Computed values

Interstitial Ag in Ag3AuSe2 (I4132) was studied in HSE06, where its E(+1/0) - E$_{VBM}$ equals 0.89 eV and its E$_{CBM}$ - E(+1/0) equals 0.00 eV.
The (112) surface of Ag6CrSiO8 (I41/amd) (ending in Ag over AgO2) was studied in r2SCAN, where its tensile surface stress τ averaged over in-plane directions equals -0.6 N/m.
Within r2SCAN, a defect pair of sulfur on the oxygen site and scandium on the hafnium site in monoclinic HfO$_{2}$ (remark: a level of S_O–Sc_Hf may be missing) is found to have a complex binding energy (energy cost of separating the pair) for S$_{\mathrm{O}}^{••••}$ + Sc$_{\mathrm{Hf}}$′ → (S$_{\mathrm{O}}$-Sc$_{\mathrm{Hf}}$)$^{•••}$ of 1.44 eV, a complex binding energy (energy cost of separating the pair) for S$_{\mathrm{O}}^{••}$ + Sc$_{\mathrm{Hf}}$′ → (S$_{\mathrm{O}}$-Sc$_{\mathrm{Hf}}$)$^{•}$ of 0.97 eV and a complex binding energy (energy cost of separating the pair) for S$_{\mathrm{O}}^{×}$ + Sc$_{\mathrm{Hf}}$′ → (S$_{\mathrm{O}}$-Sc$_{\mathrm{Hf}}$)′ of 0.31 eV.
F on O's site next to a vacancy of Zr in HfZrO4 (Pc) (an ordered alloy) was studied in HSE06 (remark: the host may rearrange around F_O–v_Zr(0); F_O–v_Zr can rearrange into a lower defect), where its E(0/−1) - E$_{VBM}$ equals 1.69 eV and its E$_{CBM}$ - E(0/−1) equals 3.89 eV.
MgSc$_{2}$I$_{6}$ (C2/m) was studied in r²SCAN+rVV10, where its out-of-plane distance between a layer's outermost nuclei equals 4.08 Å, its lattice strain on going from bulk to free-standing monolayer equals 0.0 %, its centre-to-centre layer separation in the crystal equals 7.08 Å and its closest atomic contact between neighboring layers equals 4.16 Å.
Within r2SCAN, a defect pair of fluorine on the oxygen site and phosphorus on the silicon site in zircon-type ZrSiO$_{4}$ is found to have a lowest calculated energy vs. the NN pair (charge +2, separation 3.32 Å) of -0.90 eV, a lowest calculated energy vs. the NN pair (charge +2, separation 3.56 Å) of -0.92 eV, a lowest calculated energy vs. the NN pair (charge +2, separation 4.01 Å) of -0.86 eV and a lowest calculated energy vs. the NN pair (charge +2, separation 4.36 Å) of -0.96 eV.
Oxygen on the nitrogen site in Li$_{3}$AlN$_{2}$ (Ia$\bar{3}$) (8a site (0, 0, 0), most favorable growth conditions for the defect) was studied in r²SCAN with HSE06 band edges (remark: further charges may be stable), where its E$_{f}$(q = +1, E$_{F}$ = E$_{VBM}$) equals -1.97 eV and its E$_{f}$(q = 0, E$_{F}$ = E$_{VBM}$) equals 2.11 eV.
Fluorine on the oxygen site in ordered Sn$_{0.875}$Ge$_{0.125}$O$_{2}$ (Immm) (8l Wyckoff site, x = 0, y = 0.19, z = 0.38, chemical potential limit most favouring the defect) was studied in r²SCAN with HSE06 band edges, where its midgap formation energy equals -1.03 eV.
Within r²SCAN+rVV10 with HSE06 band edges, LiNbCl$_{6}$ (R$\bar{3}$) (remark: The perfect crystal gains by a distortion that a defect or a carrier set off in another calculation, so it is probably unstable at 0 K, and these numbers are for the undistorted form) is found to have an n-type doping limit below the CBM of 0.60 eV.
Molybdenum on the vanadium site in BiZn$_{2}$VO$_{6}$ (P$\bar{1}$) was studied in r²SCAN with HSE06 band edges, where its E(+1/0) - E$_{VBM}$ equals 3.12 eV and its E$_{CBM}$ - E(+1/0) equals 0.93 eV.
A neutral vacant calcium site in orthorhombic perovskite CaIrO$_{3}$ (Ca-rich conditions) was studied in r2SCAN, where its energy of formation equals 7.06 eV.
Interstitial hydrogen in Zr$_{3}$O$_{3}$N$_{2}$ (Cmcm) was studied in r²SCAN with HSE06 band edges (remark: further charges may be stable), where its E(+1/−1) - E$_{VBM}$ equals 2.80 eV and its E$_{CBM}$ - E(+1/−1) equals 1.28 eV.
A neutral S vacancy in thiospinel CoRh2S4 (Fd-3m) (S-rich) was studied in r2SCAN, where its energy of formation equals 2.96 eV.
Interstitial hydrogen in columbite-type MgNb$_{2}$O$_{6}$ was studied in r²SCAN with HSE06 band edges, where its zero-phonon line (ZPL) for hole capture at q = 0 equals 4.21 eV, its structural relaxation energy after a defect of charge 0 captures a hole equals 0.67 eV, its average phonon energy ⟨ħω⟩ for hole trapping at a defect of charge 0 equals 84 meV, its lower limit on the Huang–Rhys factor for hole capture by a center of charge 0 equals 7.9, its crossing-point barrier for nonradiative multiphonon hole capture by the center in charge state 0 equals 4.66 eV and its photoluminescence peak energy for radiative recombination of a valence-band hole with the defect in charge state 0 equals 3.54 eV.
the Ti$_{9}$Se$_{2}$ (100) surface (Pbam) (top layer a half layer of Ti, then a half layer of Ti, a half layer of Ti, a half layer of Ti and Se) was studied in r2SCAN, where its atom-projected moment m of the Ti atoms closest to the surface equals 1.39 μ_B.
Within r²SCAN+rVV10, ordered InAs$_{0.25}$P$_{0.75}$ (Amm2) is found to have a distance to the convex hull of 4 meV/atom, an energy of cohesion of 3.39 eV per atom and a crystallographic density D$_{x}$ of 4.98 g/cm^3.